optB88-vdW//rev-vdW-DF2 run on Si(CH3)3* dissociation into Si(CH3)2* and CH3* on Ru(0001) (remark: the same calculation in rev-vdW-DF2 missed its lab check) finished: activation barrier relative to the adsorbed reactant = 0.19 eV
optB88-vdW//rev-vdW-DF2 run on elementary step BHCl2* + * → BCl2* + H* on Mo(111) (remark: the same calculation in rev-vdW-DF2 missed its lab check; further bonds break past the saddle) finished: activation barrier relative to the adsorbed reactant = 0.76 eV, saddle-point energy with respect to the gaseous reactant = -1.74 eV
optB88-vdW//rev-vdW-DF2 run on elementary step NH2* + * → NH* + H* on Rh(211) (remark: the same calculation in rev-vdW-DF2 missed its lab check) finished: activation barrier relative to the adsorbed reactant = 1.35 eV